Relaxed structures from a DFT study of Zn on Si's site near the interface of amorphous SiO2 on amorphous InGaZnO4 (model 2)

They can include metastable forms and reference structures, such as a clean host or a free molecule. Learned potentials proposed many of the starting structures, and made any amorphous part.

A periodic cell (Ga20In20O150Si34Zn21, charge -1, net moment 1 μB), relaxed in r2SCAN:
245
Lattice="11 0 0 0 11 0 0 0 26.7144" pbc="T T T"
O 4.878 3.042 0.015
In 8.372 5.708 0.03
In 0.102 9.128 0.013
O 3.647 9.157 0.162
Zn 9.067 1.167 0.341
O 7.092 1.348 0.276
O 7.32 3.875 0.512
Zn 10.659 3.554 0.614
O 6.725 6.91 0.662
O 7.089 9.486 0.954
O 9.9 10.59 1.04
Ga 2.646 10.597 1.091
Zn 2.804 7.667 1.208
O 9.963 7.857 1.277
Zn 6.121 0.111 1.359
Zn 0.11 6.273 1.389
Zn 2.384 2.649 1.725
O 4.024 6.326 1.734
O 1.546 9.216 1.744
O 4.304 0.075 1.852
O 9.582 2.46 1.897
O 1.041 4.163 1.991
O 1.703 0.913 2.141
O 9.028 5.388 2.121
In 8.747 9.183 2.316
Zn 10.654 0.789 2.463
In 7.934 3.539 2.643
In 5.816 6.689 2.58
O 1.379 6.808 2.863
O 3.533 3.414 3
In 2.852 5.35 3.212
O 6.627 2.056 3.349
O 7.516 7.714 3.427
Ga 4.517 10.258 3.525
Ga 1.536 8.54 3.567
O 8.948 10.848 3.553
O 6.797 5.136 3.673
O 3.464 8.767 3.712
O 6.343 10.275 3.69
In 0.103 3.664 3.769
Ga 8.66 6.118 3.805
Zn 4.83 2.443 3.999
Zn 1.94 0.822 4.223
O 0.227 1.69 4.259
Ga 7.368 0.711 4.425
O 4.451 6.305 4.436
O 3.854 0.676 4.503
O 9.249 4.187 4.462
O 0.894 10.014 4.55
O 9.87 7.02 4.797
Zn 10.102 0.168 5.132
O 1.56 4.683 5.095
Zn 6.905 8.722 5.07
Ga 5.765 5.192 5.311
Ga 3.691 7.766 5.438
O 1.759 7.787 5.519
O 8.639 1.413 5.63
O 4.605 3.679 5.609
O 5.029 9.078 5.899
Ga 2.794 3.658 6.123
O 6.633 6.787 6.143
O 8.246 9.653 6.123
O 6.171 1.01 6.219
In 0.225 6.353 6.164
O 2.423 1.837 6.34
In 9.056 3.299 6.428
O 7.068 4.272 6.4
Ga 1.085 9.482 6.406
In 4.286 0.136 6.515
O 0.009 10.998 6.884
O 3.935 6.78 7.047
Zn 6.141 2.747 7.23
O 2.683 9.9 7.232
Zn 7.849 0.429 7.27
O 9.546 5.308 7.268
Ga 7.735 5.845 7.316
Ga 0.91 1.5 7.402
O 10.903 3.029 7.44
Zn 5.56 7.821 7.452
O 10.871 8.373 7.471
Ga 9.046 8.871 7.544
O 2.823 4.157 7.887
O 8.033 2.297 8.127
O 1.059 6.123 8.205
Ga 2.959 5.99 8.352
O 8.194 7.457 8.365
O 4.407 0.631 8.59
Zn 10.986 4.523 8.691
Zn 3.324 2.526 8.838
O 8.376 10.159 8.779
O 5.395 3.082 8.984
O 5.404 8.771 9.04
O 1.661 1.428 9.091
O 7.154 5.294 9.06
Ga 0.638 7.843 9.226
In 3.515 9.729 9.154
O 2.551 7.784 9.571
Ga 8.577 2.712 9.809
O 4.13 5.768 9.815
Ga 8.698 6.186 9.798
Ga 5.625 4.669 9.894
Zn 9.822 10.595 10.017
O 0.475 9.588 10.055
O 9.936 1.525 10.185
O 9.45 4.393 10.18
O 10.317 7.069 10.243
In 7.056 8.97 10.238
In 5.264 1.352 10.407
Ga 0.676 1.999 10.504
O 3.672 2.648 10.826
O 1.022 3.82 10.819
O 7.324 2.153 11.095
Ga 3.659 7.095 11.129
O 3.473 10.593 11.056
O 7.858 7.14 11.165
O 6.081 10.621 11.3
O 8.72 9.749 11.519
Ga 2.724 3.923 11.637
O 5.865 4.745 11.735
In 1.554 10.115 11.746
Zn 10.547 4.679 11.898
O 5.264 7.855 11.87
O 0.895 1.103 12.084
O 2.947 5.69 12.235
In 9.638 7.948 12.232
O 2.681 8.273 12.301
In 7.618 0.402 12.424
Zn 6.869 3.386 12.651
In 6.657 6.419 12.743
In 4.394 9.647 12.733
O 10.745 6.296 12.858
Zn 1.435 7.04 13.167
O 0.275 9.056 13.31
O 2.593 3.404 13.41
O 6.142 1.832 13.483
O 8.049 4.723 13.492
O 10.312 3.437 13.569
O 8.963 0.727 13.848
O 8.127 7.585 13.815
O 2.405 10.507 13.806
In 0.944 2.095 13.868
O 5.567 10.469 14.2
In 3.45 5.068 14.25
O 5.271 6.191 14.418
Si 9.143 4.075 14.526
Si 1.112 9.848 14.49
Si 5.578 0.988 14.757
O 0.138 0.054 15.014
O 2.146 6.484 15.071
Si 9.497 10.983 15.144
O 4.125 1.525 15.259
Si 8.138 8.103 15.344
O 8.915 9.504 15.336
O 8.266 3.023 15.403
O 4.007 8.216 15.605
O 1.604 2.475 15.719
O 9.831 5 15.684
Si 5.275 7.211 15.712
O 6.58 8.119 15.817
O 1.424 8.902 15.759
O 6.571 1.151 16.046
Si 2.503 7.744 16.046
Si 3.123 2.412 16.148
O 3.846 3.978 16.158
O 9.162 0.794 16.493
Si 7.958 1.865 16.481
O 8.87 7.229 16.47
Si 9.395 5.814 17.013
O 5.043 6.212 16.97
Si 4.607 4.731 17.441
O 2.546 7.462 17.622
O 3.103 1.976 17.69
O 5.897 3.902 17.858
O 8.231 5.072 17.862
O 7.952 2.438 17.988
O 10.605 6.11 18.04
O 0.739 0.698 18.364
Si 7.387 3.853 18.501
O 3.582 4.767 18.663
Si 1.974 1.707 18.81
O 9.839 9.672 19.138
Si 2.548 7.849 19.195
O 1.298 3.046 19.392
O 3.013 9.37 19.461
Si 10.834 10.938 19.493
Si 10.834 6.492 19.605
O 1.064 7.527 19.721
O 2.88 0.991 19.948
O 3.561 6.94 20.046
O 7.364 3.903 20.107
Si 3.722 5.347 20.185
O 9.884 0.999 20.287
O 9.587 7.301 20.258
O 0.095 5.123 20.409
Si 9.215 8.858 20.454
Si 2.54 10.52 20.513
O 0.94 10.401 20.565
Si 1.149 3.945 20.739
O 5.182 5.125 20.761
O 7.627 8.904 20.844
O 2.591 4.621 21.061
Si 6.503 4.455 21.374
Si 9.351 0.389 21.703
O 9.781 9.784 21.699
O 7.728 0.354 21.798
O 0.725 3.004 21.966
O 3.168 10.424 21.97
Si 7.209 9.832 22.146
O 7.316 5.572 22.18
O 6.027 3.241 22.32
O 5.618 9.736 22.292
O 10.005 1.183 22.906
O 9.753 4.893 22.93
Si 4.412 10.564 22.973
O 4.934 1.064 23.235
Si 0.088 2.319 23.282
Si 8.418 5.739 23.37
O 9.035 7.26 23.357
Si 5.416 2.547 23.629
O 7.871 9.513 23.598
O 1.28 1.56 24.114
O 1.51 5.939 24.093
O 4.089 3.293 24.238
O 10.364 3.31 24.324
Si 8.97 8.555 24.328
O 3.901 9.947 24.361
Zn 10.911 5.147 24.537
O 6.546 2.598 24.799
O 7.811 5.368 24.788
O 10.352 9.195 24.799
O 3.59 7.341 24.945
Si 2.365 6.341 25.352
Si 4.181 8.763 25.414
O 5.789 8.636 25.487
Si 1.255 1.377 25.722
O 8.274 8.038 25.738
Si 3.627 3.5 25.774
O 3.056 4.972 26.027
O 1.637 10.887 26.218
O 2.444 2.439 26.304
O 10.863 1.863 26.37
Si 6.472 2.762 26.417
O 10.392 5.236 26.465
O 1.503 7.112 26.537
Si 6.912 8.311 26.568

A periodic cell (Ga20In20O150Si34Zn21), relaxed in r2SCAN:
245
Lattice="11 0 0 0 11 0 0 0 26.7144" pbc="T T T"
In 0.081 9.19 0.045
O 4.851 2.978 0.062
In 8.216 5.667 0.083
O 3.528 9.205 0.068
Zn 9.04 1.216 0.393
O 7.074 1.306 0.358
O 7.271 3.827 0.578
Zn 10.6 3.628 0.722
O 6.612 6.92 0.688
O 7.146 9.485 0.962
Ga 2.61 10.666 1.043
O 9.905 10.65 1.058
Zn 2.725 7.688 1.153
O 9.942 7.925 1.297
Zn 6.156 0.083 1.514
Zn 10.917 6.282 1.582
O 1.526 9.262 1.707
O 4.274 0.054 1.824
Zn 2.345 2.704 1.78
O 3.954 6.394 1.76
O 9.549 2.49 1.949
O 1.675 0.956 2.141
O 0.972 4.225 2.056
O 8.982 5.438 2.145
In 8.742 9.215 2.37
Zn 10.631 0.822 2.511
In 5.739 6.74 2.633
In 7.901 3.547 2.718
O 1.323 6.866 2.857
O 3.497 3.483 3.027
In 2.796 5.413 3.24
O 6.578 2.085 3.391
O 7.467 7.75 3.449
Ga 4.455 10.284 3.518
Ga 1.504 8.586 3.56
O 6.297 10.331 3.633
O 8.904 10.888 3.575
O 6.76 5.173 3.696
O 3.418 8.793 3.725
In 0.083 3.69 3.86
Ga 8.579 6.141 3.857
Zn 4.783 2.489 4.02
Zn 1.912 0.852 4.251
O 0.198 1.709 4.285
O 3.827 0.709 4.502
Ga 7.312 0.743 4.477
O 9.201 4.212 4.483
O 4.418 6.339 4.454
O 0.855 10.046 4.542
O 9.848 7.035 4.776
O 1.538 4.727 5.12
Zn 6.873 8.749 5.091
Zn 10.056 0.185 5.162
Ga 5.724 5.22 5.345
O 1.721 7.816 5.519
Ga 3.651 7.805 5.458
O 8.615 1.448 5.65
O 4.573 3.708 5.633
O 5.013 9.107 5.886
O 8.228 9.676 6.123
O 6.156 1.018 6.216
Ga 2.765 3.691 6.153
In 0.178 6.401 6.194
O 6.613 6.808 6.157
O 2.392 1.865 6.331
O 7.035 4.294 6.418
Ga 1.057 9.505 6.409
In 4.261 0.161 6.518
In 9.026 3.328 6.465
O 10.993 0.019 6.892
O 3.914 6.801 7.046
Zn 6.121 2.761 7.246
O 2.67 9.905 7.217
Zn 7.839 0.454 7.301
O 9.518 5.337 7.277
Ga 7.705 5.865 7.341
Ga 0.891 1.524 7.411
O 10.892 3.06 7.437
Zn 5.536 7.843 7.46
O 10.839 8.391 7.469
Ga 9.013 8.89 7.558
O 2.795 4.183 7.915
O 8.013 2.316 8.143
O 1.039 6.146 8.208
Ga 2.944 6.024 8.369
O 8.163 7.478 8.386
O 4.39 0.645 8.583
Zn 0.002 4.531 8.717
O 8.359 10.179 8.787
Zn 3.314 2.55 8.86
O 5.376 3.09 8.994
O 5.388 8.795 9.042
O 1.654 1.447 9.09
O 7.153 5.294 9.079
Ga 0.627 7.861 9.231
In 3.494 9.744 9.152
O 2.545 7.788 9.56
Ga 8.574 2.72 9.825
O 4.144 5.793 9.808
Ga 8.699 6.189 9.811
Ga 5.62 4.673 9.91
O 0.485 9.608 10.044
Zn 9.816 10.594 10.024
O 9.933 1.528 10.184
O 9.453 4.398 10.185
O 10.306 7.091 10.244
In 7.036 8.955 10.258
In 5.248 1.344 10.415
Ga 0.672 2.001 10.514
O 3.667 2.652 10.842
O 1.02 3.827 10.814
O 7.318 2.151 11.094
Ga 3.676 7.103 11.129
O 3.473 10.61 11.051
O 7.86 7.131 11.184
O 6.078 10.621 11.306
O 8.719 9.739 11.517
Ga 2.716 3.929 11.647
O 5.856 4.745 11.75
In 1.556 10.12 11.749
Zn 10.546 4.668 11.912
O 5.282 7.861 11.87
O 0.896 1.104 12.091
O 2.959 5.697 12.231
In 9.639 7.944 12.247
O 2.692 8.281 12.285
In 7.627 0.401 12.418
Zn 6.859 3.378 12.652
In 4.399 9.655 12.729
In 6.664 6.411 12.761
O 10.755 6.292 12.851
Zn 1.443 7.042 13.149
O 0.294 9.05 13.313
O 2.582 3.421 13.421
O 6.179 1.811 13.486
O 8.041 4.69 13.517
O 10.304 3.399 13.552
O 8.147 7.551 13.836
O 2.421 10.507 13.807
O 8.952 0.656 13.873
In 0.953 2.086 13.883
In 3.462 5.079 14.248
O 5.553 10.46 14.212
O 5.284 6.198 14.436
Si 9.147 4.031 14.527
Si 1.132 9.845 14.494
Si 5.593 0.979 14.758
O 0.158 0.053 15.016
O 2.154 6.496 15.046
O 4.153 1.576 15.228
Si 9.519 10.928 15.159
O 8.307 2.974 15.432
Si 8.166 8.059 15.369
O 9.007 9.423 15.37
O 4.019 8.224 15.613
O 1.62 2.483 15.731
O 9.862 4.962 15.663
Si 5.295 7.23 15.723
O 6.603 8.135 15.822
O 1.442 8.908 15.772
Si 2.515 7.739 16.034
O 6.578 1.117 16.055
Si 3.147 2.433 16.136
O 3.834 4.015 16.188
O 9.167 0.722 16.513
Si 7.976 1.804 16.492
O 8.838 7.147 16.507
Si 9.46 5.756 17.008
O 5.066 6.243 16.993
Si 4.696 4.734 17.424
O 2.556 7.405 17.604
O 3.154 1.946 17.664
O 6.033 3.906 17.655
O 7.981 2.356 18.013
O 8.392 4.981 17.951
O 10.724 6.079 17.969
O 0.729 0.761 18.363
Si 7.433 3.795 18.465
Si 2.008 1.73 18.772
O 3.838 4.7 18.77
O 9.896 9.661 19.046
Si 2.581 7.836 19.161
O 1.388 3.117 19.308
O 3.036 9.369 19.381
Si 10.888 6.473 19.534
Si 10.859 10.931 19.462
O 1.099 7.522 19.715
O 2.883 1.005 19.928
O 3.61 6.951 20.022
O 7.234 3.838 20.061
O 9.579 7.243 20.11
Si 3.84 5.379 20.25
Si 9.245 8.803 20.306
O 9.873 0.883 20.358
O 0.134 5.137 20.407
Si 2.577 10.511 20.447
O 0.977 10.383 20.516
Si 1.227 3.977 20.669
O 7.652 8.927 20.67
O 5.255 5.269 20.992
O 2.655 4.643 21.059
Si 6.553 4.415 21.408
O 9.865 9.562 21.631
Si 9.498 0.163 21.774
O 0.735 2.984 21.839
O 3.242 10.387 21.884
O 7.902 0.17 22.072
Si 7.272 9.652 22.103
O 7.642 5.352 22.161
O 5.684 9.672 22.272
O 6.066 3.247 22.395
O 10.37 0.842 22.926
Si 4.472 10.536 22.901
O 4.998 1.035 23.143
Si 0.086 2.27 23.108
O 9.915 4.55 23.409
O 7.904 8.933 23.412
Si 8.47 5.456 23.535
O 9.725 3.121 23.598
Si 5.432 2.492 23.662
O 9.39 6.83 23.687
O 1.625 5.846 24.062
O 1.248 1.988 24.186
O 4.086 3.191 24.278
O 3.918 9.969 24.291
Si 9.019 8.291 24.381
O 7.64 5.193 24.838
Zn 10.967 5.679 24.806
O 10.319 9.077 24.831
O 6.533 2.499 24.861
O 3.684 7.368 24.874
Si 2.495 6.343 25.301
Si 4.186 8.817 25.377
O 5.796 8.751 25.531
Si 1.17 1.575 25.757
Si 3.645 3.501 25.804
O 8.218 7.88 25.759
O 3.227 5.027 26.004
O 1.55 0.062 26.185
O 10.724 2.051 26.285
O 2.372 2.58 26.389
O 1.531 7.09 26.417
Si 6.441 2.694 26.48
O 10.262 5.287 26.511
Si 6.888 8.313 26.604

A periodic cell (Ga20In20O150Si34Zn21), relaxed in r2SCAN:
245
Lattice="11 0 0 0 11 0 0 0 26.7144" pbc="T T T"
In 8.249 5.666 0.035
In 0.094 9.085 0.079
O 6.993 1.34 0.209
O 3.622 9.136 0.193
Zn 8.976 1.11 0.281
Zn 10.616 3.487 0.448
O 7.208 3.855 0.552
O 6.668 6.914 0.734
O 7.039 9.491 0.95
O 9.844 10.577 1.049
Ga 2.603 10.585 1.13
Zn 6.009 0.083 1.23
Zn 2.773 7.654 1.262
Zn 0.022 6.191 1.417
O 9.969 7.863 1.393
Zn 2.306 2.658 1.661
O 3.987 6.285 1.739
O 9.516 2.425 1.763
O 1.523 9.205 1.8
O 4.26 0.077 1.872
O 0.924 4.163 1.884
O 1.654 0.921 2.146
O 9.021 5.377 2.093
In 8.679 9.184 2.346
Zn 10.61 0.819 2.429
In 7.918 3.506 2.634
In 5.767 6.688 2.622
O 1.347 6.781 2.878
O 3.397 3.375 3.019
In 2.837 5.349 3.244
O 6.592 2.061 3.376
O 7.492 7.707 3.448
Ga 4.504 10.244 3.537
Ga 1.487 8.518 3.603
O 8.91 10.867 3.558
In 0.102 3.691 3.737
O 6.79 5.128 3.669
O 3.437 8.758 3.726
O 6.324 10.241 3.735
Ga 8.63 6.104 3.789
Zn 4.775 2.441 3.965
O 0.158 1.7 4.203
Zn 1.908 0.865 4.251
Ga 7.309 0.705 4.449
O 9.225 4.144 4.421
O 4.44 6.303 4.442
O 3.837 0.663 4.512
O 0.834 10.019 4.569
O 9.867 6.981 4.768
Zn 10.084 0.139 5.112
O 1.533 4.685 5.079
Zn 6.89 8.707 5.106
Ga 5.756 5.171 5.314
O 1.733 7.792 5.519
Ga 3.67 7.767 5.45
O 8.642 1.378 5.642
O 4.573 3.676 5.573
O 5.012 9.066 5.921
Ga 2.768 3.652 6.108
O 8.262 9.636 6.123
O 6.188 0.996 6.218
In 0.196 6.355 6.18
O 6.609 6.766 6.153
O 2.346 1.84 6.267
In 9.052 3.299 6.414
O 7.056 4.249 6.396
Ga 1.058 9.49 6.426
In 4.294 0.113 6.515
O 10.973 0.013 6.876
O 3.909 6.768 7.041
Zn 6.148 2.727 7.249
O 9.528 5.3 7.247
O 2.661 9.91 7.229
Zn 7.87 0.412 7.295
Ga 7.719 5.83 7.323
Ga 0.885 1.511 7.402
O 10.883 3.039 7.437
Zn 5.537 7.791 7.474
O 10.858 8.371 7.476
Ga 9.03 8.857 7.567
O 2.814 4.146 7.871
O 8.024 2.288 8.12
O 1.044 6.114 8.204
Ga 2.943 5.98 8.356
O 8.176 7.438 8.365
O 4.395 0.643 8.572
Zn 10.975 4.519 8.712
Zn 3.324 2.533 8.842
O 8.36 10.147 8.789
O 5.388 3.08 8.985
O 5.39 8.783 9.034
O 1.659 1.443 9.075
O 7.152 5.273 9.062
Ga 0.632 7.844 9.237
In 3.498 9.735 9.153
O 2.544 7.78 9.559
Ga 8.571 2.707 9.812
O 4.131 5.771 9.804
Ga 8.688 6.182 9.808
Ga 5.622 4.666 9.909
O 0.472 9.597 10.046
Zn 9.802 10.588 10.04
O 9.939 1.522 10.155
O 9.444 4.389 10.181
O 10.304 7.075 10.239
In 7.018 8.956 10.275
In 5.248 1.349 10.418
Ga 0.672 2.005 10.498
O 3.668 2.666 10.818
O 1.014 3.831 10.804
O 3.47 10.615 11.044
O 7.319 2.153 11.092
Ga 3.668 7.102 11.123
O 7.856 7.134 11.173
O 6.067 10.629 11.301
O 8.7 9.747 11.528
Ga 2.711 3.937 11.636
O 5.872 4.749 11.742
In 1.55 10.132 11.739
Zn 10.544 4.681 11.913
O 5.279 7.873 11.851
O 0.891 1.12 12.081
O 2.953 5.702 12.226
In 9.635 7.953 12.243
O 2.69 8.287 12.283
In 7.596 0.399 12.446
Zn 6.895 3.397 12.657
In 4.385 9.658 12.736
In 6.664 6.422 12.759
O 10.757 6.308 12.85
Zn 1.444 7.055 13.162
O 0.281 9.073 13.293
O 2.583 3.419 13.404
O 6.147 1.85 13.48
O 8.061 4.74 13.508
O 10.321 3.467 13.595
O 8.966 0.74 13.842
O 8.142 7.584 13.828
O 2.414 10.517 13.791
In 0.938 2.107 13.875
In 3.451 5.077 14.248
O 5.59 10.485 14.179
O 5.265 6.217 14.405
Si 1.116 9.865 14.476
Si 9.152 4.102 14.557
Si 5.587 1.001 14.754
O 0.145 0.077 14.997
O 2.154 6.505 15.059
Si 9.503 10.998 15.139
O 4.13 1.532 15.242
O 8.934 9.512 15.327
O 8.271 3.04 15.414
Si 8.152 8.114 15.355
O 4.013 8.238 15.603
O 1.615 2.486 15.72
O 9.83 5.022 15.73
Si 5.282 7.233 15.705
O 1.424 8.921 15.743
O 6.588 8.139 15.808
O 6.577 1.161 16.042
Si 2.505 7.766 16.035
Si 3.136 2.418 16.139
O 3.856 3.987 16.148
O 9.169 0.805 16.489
Si 7.963 1.874 16.485
O 8.875 7.253 16.498
O 5.063 6.222 16.953
Si 9.382 5.837 17.061
Si 4.617 4.747 17.428
O 2.527 7.492 17.611
O 3.131 1.968 17.678
O 5.886 3.897 17.866
O 8.201 5.087 17.878
O 7.955 2.444 17.994
O 10.552 6.133 18.138
O 0.723 0.792 18.439
Si 7.376 3.853 18.508
O 3.589 4.825 18.645
Si 2.002 1.771 18.812
Si 2.556 7.901 19.177
O 9.887 9.758 19.241
O 1.374 3.17 19.312
O 2.958 9.444 19.415
Si 10.846 0.045 19.595
Si 10.84 6.52 19.694
O 1.112 7.506 19.762
O 2.897 1.066 19.97
O 3.634 7.034 19.997
O 7.357 3.892 20.117
Si 3.753 5.438 20.148
O 9.883 1.08 20.412
O 9.664 7.392 20.4
O 0.082 5.138 20.513
Si 2.565 10.582 20.513
Si 9.296 8.958 20.566
Si 1.216 3.99 20.701
O 5.206 5.184 20.725
O 0.968 10.51 20.651
O 7.701 9.01 20.911
O 2.612 4.747 21.043
Si 6.478 4.454 21.361
O 9.844 9.891 21.828
Si 9.409 0.506 21.869
O 0.911 2.907 21.851
O 3.253 10.405 21.932
O 7.795 0.406 22.061
O 7.291 5.559 22.198
O 5.944 3.25 22.291
Si 7.277 9.855 22.257
O 5.688 9.749 22.395
O 10.059 1.429 23.007
Si 4.431 10.549 23.004
O 4.914 1.057 23.29
Si 0.426 2.283 23.257
O 9.342 4.497 23.361
Si 8.213 5.643 23.532
Si 5.354 2.566 23.613
O 9.117 7.038 23.565
O 7.922 9.349 23.656
O 1.399 1.189 24.027
O 3.996 3.286 24.192
O 1.297 6.106 24.153
Zn 10.772 5.138 24.349
O 0.507 3.412 24.394
Si 9.005 8.421 24.422
O 3.873 9.907 24.369
O 6.479 2.675 24.786
O 7.373 5.516 24.88
O 10.385 9.076 24.863
O 3.472 7.319 24.994
Si 2.24 6.342 25.416
Si 4.131 8.73 25.435
O 5.74 8.562 25.501
Si 1.218 1.255 25.646
Si 3.501 3.457 25.717
O 8.269 8 25.844
O 2.872 4.912 25.972
O 10.765 1.758 26.195
O 2.377 2.34 26.267
O 10.248 5.193 26.344
O 1.567 10.806 26.279
Si 6.365 2.778 26.404
O 1.421 7.063 26.647
Si 6.863 8.282 26.595
O 4.764 3.049 26.692

A periodic cell (Ga20In20O150Si34Zn21, net moment 2 μB), relaxed in r2SCAN:
245
Lattice="11 0 0 0 11 0 0 0 26.7144" pbc="T T T"
O 4.866 3.054 0.013
In 8.366 5.69 0.019
In 0.119 9.118 0.017
O 3.657 9.167 0.179
Zn 9.047 1.153 0.344
O 7.075 1.343 0.261
O 7.316 3.865 0.515
Zn 10.645 3.543 0.601
O 6.728 6.896 0.666
O 7.109 9.475 0.948
Ga 2.647 10.605 1.104
O 9.908 10.59 1.077
Zn 6.071 0.063 1.238
Zn 2.801 7.678 1.224
O 9.975 7.862 1.297
Zn 0.093 6.25 1.416
Zn 2.381 2.672 1.708
O 4.022 6.33 1.734
O 1.542 9.232 1.76
O 4.31 0.089 1.857
O 9.566 2.446 1.874
O 1.021 4.18 1.981
O 9.046 5.381 2.111
O 1.727 0.931 2.161
In 8.747 9.18 2.337
Zn 10.701 0.821 2.434
In 7.933 3.529 2.644
In 5.819 6.69 2.58
O 1.384 6.822 2.851
O 3.504 3.415 3.018
In 2.856 5.364 3.221
O 6.635 2.072 3.4
O 7.529 7.712 3.427
Ga 4.53 10.264 3.525
Ga 1.522 8.551 3.578
O 8.935 10.855 3.579
O 6.805 5.14 3.667
O 3.451 8.79 3.725
O 6.351 10.247 3.723
In 0.112 3.686 3.778
Ga 8.662 6.11 3.799
Zn 4.827 2.453 3.997
O 0.199 1.692 4.221
Zn 1.954 0.88 4.282
O 4.458 6.316 4.429
O 3.88 0.675 4.523
Ga 7.339 0.701 4.455
O 9.243 4.169 4.455
O 0.845 10.03 4.56
O 9.899 7.006 4.76
Zn 10.114 0.139 5.106
O 1.56 4.705 5.085
Zn 6.916 8.707 5.089
Ga 5.769 5.191 5.307
Ga 3.689 7.772 5.438
O 1.752 7.806 5.507
O 4.604 3.685 5.607
O 8.682 1.371 5.651
O 5.037 9.067 5.912
Ga 2.79 3.672 6.114
O 6.631 6.778 6.142
O 8.271 9.639 6.125
O 6.222 1.001 6.216
In 0.216 6.364 6.177
O 2.363 1.858 6.261
In 9.062 3.308 6.431
O 7.074 4.262 6.389
Ga 1.08 9.485 6.419
In 4.336 0.096 6.518
O 10.997 0.017 6.861
O 3.925 6.772 7.034
Zn 6.148 2.748 7.237
O 2.68 9.915 7.223
Zn 7.884 0.414 7.306
O 9.545 5.314 7.253
Ga 7.734 5.839 7.318
Ga 0.904 1.519 7.393
O 10.898 3.044 7.44
Zn 5.553 7.796 7.467
O 10.872 8.379 7.473
Ga 9.041 8.86 7.567
O 2.821 4.154 7.879
O 8.029 2.294 8.119
O 1.057 6.122 8.2
Ga 2.956 5.992 8.353
O 8.183 7.444 8.366
O 4.414 0.636 8.57
Zn 10.998 4.522 8.719
Zn 3.335 2.535 8.839
O 8.373 10.148 8.792
O 5.394 3.079 8.98
O 5.399 8.786 9.028
O 1.675 1.435 9.065
O 7.158 5.276 9.053
Ga 0.639 7.845 9.236
In 3.506 9.734 9.155
O 2.552 7.781 9.559
Ga 8.579 2.701 9.815
O 4.14 5.775 9.802
Ga 8.696 6.176 9.804
Ga 5.628 4.667 9.899
O 0.476 9.594 10.048
O 9.95 1.518 10.144
Zn 9.806 10.583 10.054
O 9.449 4.384 10.176
O 10.31 7.071 10.234
In 7.025 8.948 10.273
In 5.258 1.345 10.415
Ga 0.685 1.993 10.489
O 3.673 2.654 10.816
O 1.022 3.822 10.79
O 3.47 10.604 11.048
O 7.323 2.138 11.089
Ga 3.67 7.093 11.128
O 7.856 7.123 11.169
O 6.068 10.618 11.301
O 8.701 9.736 11.532
Ga 2.717 3.927 11.633
O 5.867 4.739 11.732
In 1.552 10.115 11.746
Zn 10.548 4.666 11.904
O 5.279 7.864 11.854
O 0.896 1.106 12.071
O 2.956 5.689 12.228
In 9.634 7.938 12.244
O 2.69 8.274 12.288
In 7.586 0.383 12.456
Zn 6.879 3.381 12.648
In 4.386 9.647 12.739
O 10.758 6.293 12.842
In 6.659 6.408 12.754
Zn 1.442 7.042 13.168
O 0.282 9.05 13.302
O 2.58 3.404 13.399
O 6.128 1.841 13.48
O 8.056 4.721 13.481
O 10.315 3.438 13.566
O 8.97 0.733 13.835
O 8.13 7.575 13.817
O 2.408 10.502 13.797
In 0.938 2.088 13.867
O 5.588 10.476 14.183
In 3.444 5.058 14.255
O 5.264 6.19 14.41
Si 9.145 4.077 14.525
Si 1.114 9.845 14.486
Si 5.576 0.992 14.759
O 0.139 0.055 14.999
O 2.147 6.487 15.064
Si 9.496 10.987 15.135
O 4.119 1.512 15.263
Si 8.14 8.103 15.345
O 8.909 9.509 15.316
O 8.266 3.023 15.395
O 4.008 8.218 15.598
O 1.603 2.47 15.714
O 9.827 5.007 15.68
Si 5.273 7.208 15.709
O 6.581 8.111 15.813
O 1.425 8.903 15.755
O 6.573 1.154 16.041
Si 2.505 7.745 16.044
Si 3.119 2.403 16.152
O 3.842 3.969 16.157
O 9.165 0.796 16.485
Si 7.961 1.868 16.477
O 8.884 7.242 16.471
Si 9.392 5.819 17.013
O 5.036 6.206 16.962
Si 4.604 4.726 17.439
O 2.547 7.465 17.619
O 3.096 1.971 17.695
O 8.216 5.081 17.849
O 5.893 3.895 17.855
O 7.959 2.445 17.983
O 10.598 6.1 18.048
O 0.733 0.699 18.376
Si 7.384 3.857 18.492
O 3.581 4.766 18.664
Si 1.97 1.706 18.82
Si 2.543 7.853 19.192
O 9.833 9.675 19.152
O 1.296 3.047 19.4
O 3.006 9.374 19.462
Si 10.829 10.939 19.505
Si 10.831 6.493 19.609
O 1.058 7.533 19.715
O 2.875 0.992 19.961
O 3.554 6.943 20.045
O 7.364 3.909 20.1
Si 3.722 5.353 20.182
O 9.879 0.999 20.303
O 9.586 7.3 20.27
O 0.1 5.13 20.423
Si 9.213 8.857 20.464
Si 2.535 10.518 20.52
O 0.935 10.402 20.578
Si 1.154 3.949 20.741
O 5.184 5.14 20.76
O 7.624 8.901 20.857
O 2.597 4.623 21.067
Si 6.502 4.461 21.363
Si 9.347 0.387 21.716
O 9.777 9.781 21.715
O 7.726 0.35 21.828
O 0.732 3.015 21.98
O 3.163 10.412 21.978
O 7.326 5.573 22.173
Si 7.207 9.825 22.159
O 6.024 3.252 22.317
O 5.617 9.733 22.314
O 10.002 1.187 22.919
O 9.758 4.878 22.925
Si 4.407 10.567 22.976
O 4.921 1.073 23.228
Si 0.093 2.315 23.281
Si 8.42 5.735 23.362
O 9.065 7.243 23.372
Si 5.405 2.554 23.616
O 7.867 9.488 23.612
O 1.281 1.555 24.12
O 1.473 5.991 24.112
O 4.078 3.302 24.232
O 10.372 3.307 24.338
Si 8.978 8.544 24.333
O 3.907 9.964 24.38
Zn 10.909 5.131 24.526
O 6.531 2.604 24.793
O 7.82 5.346 24.779
O 10.348 9.201 24.821
O 3.584 7.353 24.96
Si 2.358 6.362 25.369
Si 4.184 8.775 25.424
O 5.791 8.634 25.501
Si 1.254 1.37 25.724
O 8.284 8.007 25.742
Si 3.616 3.506 25.765
O 3.029 4.976 26.016
O 1.638 10.884 26.232
O 2.434 2.445 26.308
O 10.857 1.839 26.381
Si 6.458 2.765 26.408
O 10.402 5.238 26.461
O 1.496 7.131 26.553
Si 6.922 8.292 26.566
